{"compound": "BaCuSi2P3", "space_group": "P21/m", "system": "Pb substituting for Si, 1 in 8", "method": "PBEsol", "substitution energy [eV]": 1.78}
{"compound": "Ba6Pt2Au", "space_group": "#162", "method": "PBEsol", "D(E) averaged from about 0.2 eV below to about 0.2 eV above EF [states/eV per atom]": 0.633, "Voigt–Reuss–Hill shear modulus [GPa]": 6.67, "Young's modulus (Voigt–Reuss–Hill average) [GPa]": 17.33, "C11 [GPa]": 34.66, "C12 [GPa]": 11.08, "C13 [GPa]": 7.53}